Formula & Functional & DOS near E$_F$ (about ±0.4 eV) [states/eV per atom] \\
\hline
marcasite-type ruthenium dinitride & r²SCAN+rVV10 & 0.451 \\